Calculated properties

## Ga6PAs5 (Cm)
DFT (r2SCAN) results
average distance from the Ga site to its 4 nearest neighbors: 2.438 Å

## Ga4P2AsSb (Pm)
DFT (PBE) results
average distance from the Ga site to its 4 nearest neighbors: 2.493 Å

## GaTaCl₈ (#3)
PBE+D3(BJ) results
remark: doubtful
average distance from the Ga site to its 4 nearest neighbors: 2.241 Å

## Ga4PAs2Sb (Pm)
DFT (PBE) results
average distance from the Ga site to its 4 nearest neighbors: 2.516 Å

## Ga₅AlP₆ (#6)
DFT (PBE) results
average distance from the Ga site to its 4 nearest neighbors: 2.384 Å